Calculated properties

interstitial-type O defect near the boundary of non-crystalline SiO2 on non-crystalline InGaZnO4 (1.6 Å into the amorphous SiO2 from interface 2, bonded to 2 O at charge +2, bonded to 2 Si at charge -2) was studied in HSE06 hybrid DFT (remark: one site in one model; a metastable level; the defect moves or rebonds away from this site; not converged with the cell's size; this method missed its lab check), where its defect level (0/-1) above E_V of a-InGaZnO4 equals 2.48 eV, its depth of the (0/-1) defect level below the conduction band edge of amorphous InGaZnO4 equals 0.14 eV, its defect level (0/-1) above E_V of a-SiO2 equals 3.53 eV, its depth of the (0/-1) defect level below the conduction band edge of amorphous SiO2 equals 3.94 eV, its defect level (-1/-2) above E_V of a-InGaZnO4 equals 1.88 eV and its depth of the (-1/-2) defect level below the conduction band edge of amorphous InGaZnO4 equals 0.74 eV. The ligand transfer O* + NbF5 → O-NbF4* + F*, which hands F to a top Hf atom (originally bonded to 5 O) on bare amorphous HfO2 (1.19 nm² cell) was studied in transition-state theory on RPBE//r²SCAN+rVV10 (remark: not checked against measurements; a higher saddle may lie on the way; a ligand has nearly transferred in the adsorbed state; one patch of a glass that a learned potential made), where its log10 of the surface reaction rate constant in s⁻¹ at 150 °C, from the adsorbed state equals 5.6, its log10 of the surface reaction rate constant in s⁻¹ at 250 °C, from the adsorbed state equals 6.9 and its log10 of the surface reaction rate constant in s⁻¹ at 350 °C, from the adsorbed state equals 7.9. Within G₀W₀@r²SCAN + r²SCAN relaxation energies, a Zr_C center in 4H-silicon carbide (on the 2a site with 4 Si neighbours at a mean 1.89 Å) (remark: less sure for a partly filled d or f shell; a charge may not be stable; an unsure finite-size correction; the host's gap may be too narrow; not converged with the cell's size; not checked against measurements) is found to have a (4+/3+) CTL above the VBM of 0.31 eV. Within LAK on r²SCAN geometries, an In atom (bonded to 5 O at 2.09 to 2.20 Å) in a-InGaZnO4 (cooling rate 270 K/ps) (defect-free, quenched sample 3) (remark: such values missed their lab check, which had only other elements; a learned potential made the glass; the sign means little, as η is near 1) is found to have an indium-115 quadrupolar coupling C_Q of 204 MHz. polar orthorhombic (Pca2_1) HfO2, La on 3.12% of cation sites, Gd on 3.12% of cation sites, compensating O vacancies on 1.56% of O sites (stress-free, one quasi-random Hf30LaGdO63 cell) was studied in r2SCAN meta-GGA (remark: not checked against measurements), where its mean electronic dielectric constant equals 4.68. Within rev-vdW-DF2, Al(N(CH3)2)2Cp(ads) on aluminum/scandium-terminated Al3Sc(111) is found to have a shortest bond from adsorbate Al to surface Al of 2.66 Å, a d_min(Al–Sc), adsorbate Al to surface Sc of 3.00 Å, a d_min(N–Sc), adsorbate N to surface Sc of 2.42 Å, a d_min(N–Al), adsorbate N to surface Al of 2.11 Å, a d_min(C–Sc), adsorbate C to surface Sc of 2.74 Å and a largest Al-N bond length inside the adsorbate of 1.96 Å. Within RPBE, vacancy-assisted diffusion of substitutional carbon on nitrogen sites in rock-salt zirconium nitride (#225) (path: the lowest for long-range travel) (remark: a rival form or path lies close; not checked against measurements) is found to have a lowest principal value of the migration dipole tensor, P_saddle − ⟨P_ground⟩ with the ground state averaged over its orientations (positive when it dilates the lattice) of -9.4 eV, a ΔP_2 (ΔP_1 ≤ ΔP_2 ≤ ΔP_3), principal values of the saddle-point elastic dipole minus the orientation-averaged ground-state dipole, positive = expansive of 7.5 eV and a maximum eigenvalue of the elastic dipole difference P_saddle − ⟨P_gs⟩, with ⟨ ⟩ the average over orientations (positive = expansive) of 25.1 eV. Within transition-state theory on HSE06-D3(BJ)//r²SCAN+rVV10, the reaction Ru(CO)3(tmm·H)* + H2 → RuH(CO)3(tmm·H)* + H* (with that H on an atom that held the fragment, and then RuC7H8O3 leaves to the gas) on non-crystalline TiO2 with 4.1 OH groups per square nanometre and Ru(CO)3(tmm·H) grafted onto O by reaction of Ru(tmm)(CO)3 with a surface O-H group (1.46 nm² cell, gas at 10 Pa) (remark: not checked against measurements; one patch of a glass that a learned potential made) is found to have an Arrhenius-form activation energy for release of the gaseous product from the surface at 250 °C of 0.98 eV and a log10 of the first-order rate constant for desorption of the gaseous product in s⁻¹ at 250 °C of 9.1. An In atom (bonded to 5 O; 3.98 Å from the defect) (the lower in shift of 2 such) at an O vacancy (charge 0; the missing O was bonded to 2 In and 1 Ga; nearest metals In at 1.6 Å, In at 1.8 Å, Ga at 2.8 Å, In at 3.2 Å and In at 3.9 Å) in amorphous InGaZnO_x (In/Ga/Zn molar ratio 4/1/1) was studied in r2SCAN meta-GGA (remark: not checked against measurements; a learned potential made the glass; includes a lasting rearrangement of the glass; with the core hole its sign may differ), where its initial-state In 1s core-level binding energy shift relative to the In average in the defect-free film equals -0.01 eV and its In 1s binding energy shift in the initial-state approximation, relative to the same atom without the defect equals -0.14 eV. Ti-site-substituted BaTiO3 in the perovskite structure (1 Si per 8 f.u.) (stress-free, space group R3m, pseudocubic axes a ≤ b ≤ c) was studied in DFT-LDA (remark: the same calculation in PBEsol on the r2SCAN+rVV10 structure missed its lab check; functionals give different space groups), where its electronic contribution to the permittivity along a equals 6.18, its ε_∞ along b equals 6.18 and its clamped-ion dielectric constant in the c direction equals 6.18. Within transition-state theory on r²SCAN+rVV10, the reaction Si-H + H2O → Si-OH + H2 of one molecule with one Si-H bond in hydrogenated amorphous SiCN with 21 atomic percent hydrogen (simulated as Si46N32C26H28) (at one 1.49 Å bond picked as typical, with the attacked Si bonded to 1 H, 1 N and 2 C, and the leaving H to 1 Si) (remark: not checked against measurements; the glass is a bond-switching model; other bonds change too; no tunnelling or back reaction) is found to have a log10(A/s⁻¹) at 25 °C (ZPE term included in A) of 14.9, a log10(A/s⁻¹) at 400 °C (ZPE term included in A) of 13.8 and a log10(A/s⁻¹) at 900 °C (ZPE term included in A) of 13.5. Within ωB97M-V//ωB97X-D3(BJ), the gas-phase dissociative ionization e⁻ + GeHBr3 → GeBr3 + H⁺ + 2 e⁻ (remark: not checked against measurements) is found to have a thermochemical threshold at 0 K of 16.58 eV. Nb in place of one Si atom 1.5 Å below the Si-terminated CoSi2(111) surface was studied in r²SCAN+rVV10 on rescaled rev-vdW-DF2 geometries (remark: the same calculation in rev-vdW-DF2 missed its lab check on pure metals; the thin clean slab is slightly more stable with its upper planes slid), where its formation energy of substitutional Nb on the Si site (referenced to the elemental solids) equals 0.60 eV and its seg. energy (ref. like site at depth 6.1 Å, negative favors this site) equals -0.01 eV. polar orthorhombic ZrO2 (space group Pca2_1) with 6.25% of the cations replaced by Ba and 6.25% by W (stress-free, one quasi-random Zr28Ba2W2O64 cell) was studied in HSE06 hybrid DFT (remark: not checked against measurements; the polar phase is strongly distorted), where its calculated E_g (counting any defect levels) equals 4.20 eV. The reaction O-H* + Mo(NMe2)4 → O-Mo(NMe2)3* + HNMe2 (Mo(NMe2)4 = tetrakis(dimethylamido)molybdenum) at a full inhibitor layer of aniline (bound by aniline + OH* → C6H6N* + H2O; 4.5 per nm²) on amorphous Al2O3 with 7.2 OH per nm² (1.11 nm² cell, gas at 10 Pa) was studied in transition-state theory on r²SCAN+rVV10 (remark: not checked against measurements; from a constrained structure, not a true saddle; its electronic state is in doubt; one patch of a glass that a learned potential made; other bonds change too; the slab has a lower form; with estimated vibrations), where its base-10 logarithm of the Arrhenius A factor for reaction from the adsorbed precursor state in s⁻¹ at 250 °C equals 9.4 and its log10[k(250 °C)/s⁻¹] for the adsorbed precursor state reacting equals -95.7. Within HSE06 ΔSCF on r²SCAN geometries, a Ga atom (neighbours O at 1.91, 1.93, 2.00 and 2.10 Å; H at 1.57 Å; nearest metal Ga at 3.09 Å; 1.57 Å from the defect) at an O vacancy holding one H (charge -1; as H on metal; the missing O was bonded to 1 In and 2 Ga; nearest metals Ga at 1.9 Å, In at 2.0 Å, Ga at 2.4 Å, Ga at 3.4 Å and Ga at 3.6 Å) in amorphous In-Ga oxide (In:Ga = 1:5) (remark: not checked against measurements; a learned potential made the glass; metals trap two of the electrons, and in HSE06 such forms are almost never as stable as charge +1; without the cell's charged background, about 0.2 eV higher per unit of positive charge) is found to have a core-electron binding energy shift ΔCEBE of Ga 2p from the Ga mean in the defect-free film of -0.18 eV. Within r²SCAN+rVV10//rev-vdW-DF2, SiCl3CH3* → CH3* + SiCl3* on Ni/Si-terminated NiSi(111) (remark: not checked against measurements) is found to have a reaction energy at infinite separation of the adsorbed species of -1.34 eV. Within r2SCAN meta-GGA, an ordered alloy with Pb on 1 of 16 Ge sites in Ge (Fd-3m) (neutral Ge15Pb cell of symmetry F-43m, in tension along [111], other stresses relaxed) (remark: not checked against measurements; earlier instabilities weren't tested) is found to have an ideal tensile strength (first maximum of the true stress) of 12.3 GPa, a nominal tensile strain at the stress maximum of 16.5 % and an ideal tensile strength change (σ_alloy − σ_host)/σ_host of -15.8 %. Within ωB97M(2)//PBE0-D3(BJ), the gas-phase reaction SiH2(NMe2)2 → SiH3(NMe2) + MeN=CH2 (remark: not checked against measurements) is found to have a one-step activation enthalpy at 298 K of 296.9 kJ/mol. The reaction [CHO2]* + Mo(CO)6 → [CHO2]Mo(CO)5* + CO at a full inhibitor layer of HCOOH (bound by HCOOH + NH2* → CHO2* + NH3; 4.3 per nm²) on amorphous Si3N4 with 4.3 NH2 and 4.3 NH per nm² (1.16 nm² cell, gas at 10 Pa) was studied in transition-state theory on ωB97M-V//r²SCAN+rVV10 (remark: not checked against measurements; an unconfirmed saddle; its edge-sharing tetrahedra may be unusually reactive; one patch of a glass that a learned potential made; the separated products may be too high; the slab has a lower form; with estimated vibrations), where its common logarithm of the net per-site reaction rate in s⁻¹ at 150 °C, competition from other reactions ignored equals -9.3, its common logarithm of the net per-site reaction rate in s⁻¹ at 250 °C, competition from other reactions ignored equals -7.4 and its common logarithm of the net per-site reaction rate in s⁻¹ at 350 °C, competition from other reactions ignored equals -6.1. A Si atom (bonded to 3 O at 1.64 to 1.65 Å and 1 Si at 2.53 Å; 1.3 Å from the defect's centre; 5.8 Å into the amorphous SiO2 from the interface at the C face (000-1) of 4H-SiC) at an O vacancy (charge 0; 5.4 Å into the amorphous SiO2 from the interface at the Si face (0001) of 4H-SiC) in a stack of SiO2/4H-SiC structure (polar faces) after nitridation was studied in HSE06 ΔSCF (remark: atoms' shifts narrowly missed their lab check; one small model of the interface; the frozen core made Si's shifts 12% too large in test molecules), where its Si 2p core-level shift relative to the same atom in the defect-free structure equals -0.62 eV. neutral loss of OAc on electron ionization of gaseous HfCl3(OAc) (products: HfCl3⁺ + OAc + 2 e⁻) was studied in PBE0-D3(BJ)//ωB97X-D3(BJ) (remark: not checked against measurements), where its thermochemical threshold at 0 K equals 13.21 eV. Within transition-state theory on ωB97M-V//r²SCAN+rVV10, H2 adsorbed on methylated amorphous SiO2 (a model of SiOCH), with 2.8 Si-CH3 and 1.4 OH per nm², carrying the product of O-H* + MoOCl4 → O-MoOCl3* + HCl (1.45 nm² cell, gas at 10 Pa) (remark: not checked against measurements; one patch of a glass that a learned potential made; the reference surface relaxed to a lower form; the slab may have a lower form) is found to have a log10(equilibrium coverage) of the molecularly adsorbed species at 250 °C, as a fraction of sites and with reactions neglected of -7.2. Within r2SCAN meta-GGA, TaNiP2 (#62) (r2SCAN structure, axes b < a < c) is found to have a ballistic conductance per unit area across the (001) plane of 0.235 ×10¹⁵ S/m², a ballistic conductance per unit area across the (100) plane of 0.319 ×10¹⁵ S/m², a ballistic conductance per unit area across the (010) plane of 0.296 ×10¹⁵ S/m², a ballistic conductance per unit area across the (110) plane of 0.305 ×10¹⁵ S/m², a ballistic conductance per unit area across the (101) plane of 0.314 ×10¹⁵ S/m² and a ballistic conductance per unit area across the (011) plane of 0.293 ×10¹⁵ S/m². Pd interstitial in a-Ti42C17N41 (relaxed from the largest voids, mean over sites) was studied in r2SCAN meta-GGA (remark: a learned potential made the glass), where its Bader effective charge of Pd at the easiest hop's saddle, positive for electron loss equals 0.00 e, its V_B(Pd) at the TS of the lowest-E_a hop equals 18.2 Å3, its magnetic moment on Pd at the transition state for the lowest-energy-barrier hop equals 0.0 μB and its distance from Pd to its nearest atom at the easiest hop's saddle equals 2.07 Å. Within HSE06+D3(BJ), the H interstitial near the amorphous HfO2/monolayer WSe2 interface (0.3 Å into the monolayer WSe2 from interface 1, bonded to 1 O at charge +1, bonded to 1 Hf at charge -1) (remark: one site in one model) is found to have a total spin moment in charge state 0 of 1 μB, a closest-neighbor bond length of the H atom, to Hf, charge state 0 of 2.112 Å, an intrinsic atomic orbital (IAO) partial charge of H in charge state 0 of -0.19 e and a Hirshfeld spin moment of the H atom carrying the most spin, charge state 0 of 0.20 μB. Within r²SCAN+rVV10, non-polar orthorhombic HfO2 (space group Pbcn) doped with 3.12 cat.% Cd and charge-balanced by oxygen vacancies on 1.56% of oxygen sites (stress-free, one quasi-random Hf31CdO63 cell) is found to have a cell volume per cation of 36.51 Å3. Within dielectric-dependent r²SCAN hybrid on r²SCAN geometries, the 30° Shockley partial in cadmium telluride (#216) (Burgers vector 1/6⟨112⟩, line along ⟨110⟩, glide plane (111), lowest core structure found, dipole array with cores 22 Å apart) (remark: not checked against measurements) is found to have a total energy per unit length of dislocation line, E_core + E_el + E_SF, Cd/Te core average of 0.211 eV/Å. An O atom (neighbours In at 2.14 Å (which has 5 O), In at 2.18 Å (5 O), In at 2.28 Å (6 O), In at 2.33 Å (6 O); 2.43 Å from the defect) at interstitial H (charge -1; as H on metal; nearest metals In at 1.9 Å, In at 1.9 Å, In at 2.1 Å, In at 3.0 Å and In at 3.2 Å) in amorphous In-Zn oxide (In:Zn = 5:1) was studied in r2SCAN meta-GGA (remark: not checked against measurements; a learned potential made the glass; usually not the lowest form at this charge; without the cell's charged background, about 0.2 eV higher per unit of positive charge; with the core hole its sign may differ), where its initial-state O 1s core-level binding energy shift relative to the O average in the defect-free film equals 0.31 eV and its O 1s binding energy shift in the initial-state approximation, relative to the same atom without the defect equals -0.31 eV. Within scalar-relativistic r²SCAN, an isolated neutral Cl–Nb atom pair (lowest electronic state found, relative to the separate atoms) (remark: not checked against measurements) is found to have an interatomic potential at 0.6 Å of 742.4 eV, an interatomic potential at 0.7 Å of 459.9 eV, an interatomic potential at 0.8 Å of 293.0 eV, an interatomic potential at 0.9 Å of 186.6 eV, an interatomic potential at 1 Å of 118.4 eV and an interatomic potential at 1.1 Å of 76.59 eV. Within BEEF-vdW on rescaled rev-vdW-DF2 geometries, substitutional Hf on the Si site 0.6 Å below the Ni-terminated δ-Ni2Si(100) surface (axes b < a < c) (remark: the same calculation in rev-vdW-DF2 missed its lab check on pure metals; reference state: metastable, as a structure with a displaced host atom lies lower) is found to have a seg. energy (ref. like site at depth 3.5 Å, negative favors this site) of 0.00 eV. a single Mn atom on free-standing graphene with a V_C monovacancy, 6% biaxial tensile strain was studied in HSE06+rVV10 on r²SCAN+rVV10 geometries (remark: not checked against measurements; leaving the opening costs more), where its through-plane migration barrier across the sheet from the landing site equals 0.81 eV.